DFT results

r2SCAN meta-GGA run on SrCoAl (space group No. 129) finished: E_form = -0.1 eV atom⁻¹
optB86b-vdW run on Cs2Sr2S3 (space group No. 166) finished: E_form = -1.7 eV atom⁻¹
r2SCAN+rVV10 run on MoReON3H2 (space group Pm) finished: E_form = -0.7 eV atom⁻¹
r2SCAN meta-GGA run on Na2HgCd2Te4 (space group C2/c) finished: E_form = -0.7 eV atom⁻¹
r2SCAN+rVV10 run on chromium(III) tantalate (CrTaO4) (space group No. 109) finished: E_form = -2.9 eV atom⁻¹
r2SCAN+rVV10 run on KSnCl3 (space group Pnma) finished: E_form = -1.6 eV atom⁻¹
r2SCAN meta-GGA run on Ti5Hg3B4CN (space group No. 156), no spin finished: E_form = -0.9 eV atom⁻¹
r2SCAN meta-GGA run on Ta6Au3N2 (space group C2/m) finished: E_form = -0.6 eV atom⁻¹
r2SCAN meta-GGA run on Sc3Zr6Hg4B16 (space group No. 164) finished: E_form = -0.9 eV atom⁻¹
r2SCAN meta-GGA run on Ba4Sr4Y4Al3SiO17N2F (space group No. 1) finished: E_form = -3.2 eV atom⁻¹
r2SCAN meta-GGA run on CaY4Cu4Zn (space group No. 83) finished: E_form = -0.2 eV atom⁻¹
r2SCAN+rVV10 run on HgSn10As30 (space group No. 166) finished: E_form = 0.0 eV atom⁻¹